DFT results

* α-quartz SiO₂(101̄0) at 7.6 vicinal silanol groups/nm², etch step (*O)2SiF2 + HCl(g) → (*O)SiClF2 + *OH (HCl breaking the Si-O back bond; once the site has reacted with 1 HF), computational cell spanning 1.31 nm² in the surface plane: r2SCAN+rVV10 (remark: this method missed its lab check on barriers) activation barrier relative to the adsorbed reactants 1.46 eV, E(TS) − E(separated reactants) 1.07 eV, reverse barrier 0.77 eV